amorphous InGaZnO4 (cooled at 3 K/ps), O atom (bonded to 4 In at 2.09 to 2.39 Å), defect-free, quenched sample 3 | r2SCAN with semicore states (remark: such values missed their lab check; a learned potential made the glass) | quadrupole coupling C_Q of ¹⁷O: 2.42 MHz
In-Zn-O in the amorphous phase (In:Zn at. ratio 1:2), O atom (bonded to 4 Zn; 2.81 Å from the defect) at interstitial H (charge -1; as H on metal; nearest metals Zn at 1.6 Å, Zn at 1.8 Å, Zn at 2.3 Å, Zn at 3.1 Å and In at 3.3 Å) | LAK on r2SCAN geometries (remark: such values missed their lab check; a learned potential made the glass; usually not the lowest form at this charge; includes a lasting rearrangement of the glass) | quadrupole coupling C_Q of ¹⁷O: 1.85 MHz
In-Zn-O in the amorphous phase (In:Zn at. ratio 2:1), O atom (neighbours Zn at 1.93 Å (which has 4 O), In at 2.18 Å (5 O), In at 2.22 Å (5 O), In at 2.44 Å (6 O); 2.55 Å from the defect) at interstitial H (charge -1; as H on metal; nearest metals In at 1.9 Å, In at 2.1 Å, In at 3.6 Å, In at 3.7 Å and In at 3.8 Å) | LAK on r2SCAN geometries (remark: such values missed their lab check; a learned potential made the glass; usually not the lowest form at this charge) | quadrupole coupling C_Q of ¹⁷O: -2.72 MHz | field-gradient asymmetry η: 0.84
a-InGaZnO (In:Ga:Zn = 1:1:2), O atom (bonded to 1 In, 1 Ga and 1 Zn; 3.76 Å from the defect) at an O vacancy holding two H (charge 0; as two H on metals; the missing O was bonded to 2 In and 2 Zn; nearest metals Zn at 2.1 Å, Zn at 2.2 Å, In at 2.2 Å, In at 2.5 Å and Zn at 3.5 Å) | HSE06 on r2SCAN geometries (remark: such values missed their lab check; a learned potential made the glass) | quadrupole coupling C_Q of ¹⁷O: 5.92 MHz
a-InGaZnO (In:Ga:Zn = 10:1:1), O atom (bonded to 2 In and 1 Ga at 1.80 to 2.22 Å), defect-free, quenched sample 4 | r2SCAN with semicore states (remark: such values missed their lab check; a learned potential made the glass; the sign means little, as η is near 1) | quadrupole coupling C_Q of ¹⁷O: 3.39 MHz